cubic Ga₃Li [Pm-3m]; DFT (LDA); formation energy from the elements -0.2 eV/atom
orthorhombic MgOSc₃ [Cmmm]; optB86b-vdW (remark: doubtful: it includes the strain energy of another functional's geometry); formation energy from the elements -1.3 eV/atom
Ta3W2Mo [Cmmm]; DFT-PBEsol; formation energy from the elements -0.1 eV/atom
tetragonal MoNi₂Si₄Zr [P4mm]; PET-OMat-S (machine-learned potential); formation energy from the elements -0.5 eV/atom
NbRu2Zn [Fm-3m]; r2SCAN-L; formation energy from the elements -0.3 eV/atom
monoclinic Ge₂NiTa₂ [C2/m]; DFT (r2SCAN); formation energy from the elements -0.3 eV/atom
hexagonal LiO₄RbW [P6₃]; TPSS; formation energy from the elements -2.2 eV/atom
trigonal Hf₂S₃Se₃Sn [P3m1]; r2SCAN+rVV10; formation energy from the elements -1.3 eV/atom
rhombohedral As₆In₇P [R3m]; DFT (LDA) (remark: doubtful: it includes the strain energy of another functional's geometry); formation energy from the elements -0.2 eV/atom
Sr3NiO4 [Pm-3m]; DFT-PBEsol (remark: not the ground state); formation energy from the elements -2.0 eV/atom
tetragonal Fe₂SnU₂ [P4/mbm]; DFT (LDA) (remark: doubtful: it includes the strain energy of another functional's geometry); formation energy from the elements -0.2 eV/atom
orthorhombic ordered NbNiGe₀.₅Si₀.₅ [Pmc2₁]; LAK (remark: doubtful: it includes the strain energy of another functional's geometry); formation energy from the elements -0.6 eV/atom
VFeCu4 [Cmmm]; DFT-PBEsol (remark: doubtful); formation energy from the elements 0.1 eV/atom
orthorhombic MoNiPtV [Pmmm]; MS-PBEl (remark: doubtful: it includes the strain energy of another functional's geometry); formation energy from the elements -0.3 eV/atom
tetragonal Al₈Cu₄Lu [I4/mmm]; DFT (r2SCAN); formation energy from the elements -0.3 eV/atom
Zr4Ni4LiAg [P4/mbm]; DFT-PBEsol; formation energy from the elements -0.3 eV/atom
Co2Ag2Cu3 [I4mm]; DFT-PBEsol; formation energy from the elements 0.3 eV/atom
Nb2GaAl3 [R-3m]; DFT (r2SCAN); formation energy from the elements -0.3 eV/atom
cubic GeO₃Sn [Pm-3m]; hybrid DFT (HSE06); formation energy from the elements -1.0 eV/atom
rhombohedral Sr₄Te₃ [R-3m]; DFT-PBEsol; formation energy from the elements -1.4 eV/atom
hexagonal BaHIO [P6₃mc]; SevenNet-0 (machine-learned potential); formation energy from the elements -2.0 eV/atom
Sn4Si3 [R3m]; rev-vdW-DF2 (remark: doubtful: it includes the strain energy of another functional's geometry); formation energy from the elements 0.2 eV/atom
orthorhombic C₂HfV₂ [Immm]; MS-B86bl; formation energy from the elements -0.7 eV/atom
tetragonal Hf₈NiRu₃ [P4/mmm]; DFT-PBEsol; formation energy from the elements -0.4 eV/atom
monoclinic CrP₈V [C2]; DFT-PBEsol; formation energy from the elements -0.4 eV/atom
monoclinic C₄H₁₀F₄SnS₂ [P2₁/c]; rVV10; formation energy from the elements -0.8 eV/atom
rhombohedral BaH₃Ra₂Sc₃Si₃ [R3]; LAK (remark: doubtful: it includes the strain energy of another functional's geometry); formation energy from the elements -0.5 eV/atom
Mo3Al4 [I4/mmm]; r2SCAN+rVV10; formation energy from the elements -0.2 eV/atom
tetragonal Be₄CsSb₃ [P4/mmm]; mBEEF; formation energy from the elements 0.0 eV/atom
BaAu3Ge [I4mm]; SCAN (remark: doubtful: it includes the strain energy of another functional's geometry); formation energy from the elements -0.7 eV/atom
monoclinic Ag₄In₃Ni [P2/m]; DFT-PBEsol; formation energy from the elements 0.0 eV/atom
orthorhombic Ba₂Bi₂Mg [Cmc2₁]; PET-OMat-S (machine-learned potential); formation energy from the elements -0.8 eV/atom